Computed values

1. Sc2Mg2Ag (I4/mmm): r2SCAN meta-GGA formation enthalpy -0.12 eV atom⁻¹
2. TlPd2Te3 (P-3m1, trigonal): r2SCAN+rVV10 formation enthalpy -0.40 eV atom⁻¹
3. PuHgBi2 (P4/nmm): r2SCAN meta-GGA formation enthalpy -0.39 eV atom⁻¹
4. La3AgSnS7 (P63, hexagonal): r2SCAN+rVV10 formation enthalpy -1.78 eV atom⁻¹
5. Hf2Ti3C4 (C2/m, monoclinic): r2SCAN meta-GGA formation enthalpy -0.93 eV atom⁻¹
6. MnGe2 (I4/mcm, tetragonal): r2SCAN meta-GGA formation enthalpy 0.07 eV atom⁻¹
7. Pd3Ge2 (Cmcm, orthorhombic): r2SCAN meta-GGA formation enthalpy -0.44 eV atom⁻¹
8. scheelite-type praseodymium(III) arsenate: HSE06 hybrid DFT formation enthalpy -2.43 eV atom⁻¹
9. Mg2ZnAs2 (P3m1, trigonal): r2SCAN+rVV10 formation enthalpy -0.60 eV atom⁻¹
10. Sr8Pt7SnTe8O48 (P312, trigonal): r2SCANh formation enthalpy -1.61 eV atom⁻¹
11. BaTa4O6 (P4/mmm, tetragonal): r2SCAN meta-GGA formation enthalpy -2.68 eV atom⁻¹
12. CePa2O7 (R-3m): HSE06 hybrid DFT formation enthalpy -3.67 eV atom⁻¹
13. MgZn4O5 (I4/m): r2SCAN+rVV10 formation enthalpy -1.88 eV atom⁻¹
14. Al2Te2Se (Imm2, orthorhombic): r2SCAN+rVV10 formation enthalpy -0.67 eV atom⁻¹
15. ZrCd8Zn7Si16P32 (I-4): r2SCAN meta-GGA formation enthalpy -0.32 eV atom⁻¹
16. BaVSi3O9 (Cc): r2SCAN+U formation enthalpy -3.07 eV atom⁻¹
17. β-gallium(II) sulfide (P63/mmc, hexagonal): vdW-DF3-opt2 formation enthalpy -0.68 eV atom⁻¹; vs observed: formation enthalpy -209.2 kJ/mol (hexagonal, 298 K)
18. Ag8Mg3PdGa4F28 (P1): r2SCAN meta-GGA formation enthalpy -2.38 eV atom⁻¹
19. CuNi2O4 (C2/m, monoclinic): r2SCAN meta-GGA formation enthalpy -0.93 eV atom⁻¹
20. Sc4SiTe3 (P63/mmc, hexagonal): r2SCAN meta-GGA formation enthalpy -1.23 eV atom⁻¹
21. SrMg2Cu9 (P63/mmc): r2SCAN meta-GGA formation enthalpy -0.08 eV atom⁻¹
22. PbZr4Se8 (R-3m): r2SCAN+rVV10 formation enthalpy -1.41 eV atom⁻¹
23. Ba24TaW6ReO48 (Fm-3m), no spin: HSE06 hybrid DFT formation enthalpy -2.62 eV atom⁻¹
24. Ag5TlIn7 (Imm2, orthorhombic): r2SCAN meta-GGA formation enthalpy -0.03 eV atom⁻¹
25. K2BaBi3O9 (P-3m1, trigonal): r2SCAN meta-GGA formation enthalpy -1.53 eV atom⁻¹
26. HoAg16In15Se16S16 (C2, monoclinic): HSEsol formation enthalpy -0.58 eV atom⁻¹
27. CrHf15O32 (P1, triclinic): r2SCAN meta-GGA formation enthalpy -3.66 eV atom⁻¹
28. CuIn7Si4F24 (P-43m, cubic): PBE0 formation enthalpy -2.59 eV atom⁻¹
29. Pb2CdI6 (P-31m, trigonal): r2SCAN+rVV10 formation enthalpy -0.71 eV atom⁻¹
30. ScNbGe (P4/nmm, tetragonal): r2SCAN meta-GGA formation enthalpy -0.72 eV atom⁻¹
31. Ta3B2 (P4/mbm, tetragonal): r2SCAN meta-GGA formation enthalpy -0.74 eV atom⁻¹
32. Ba8La15CrO32 (R-3m, rhombohedral): HSE06 hybrid DFT formation enthalpy -3.18 eV atom⁻¹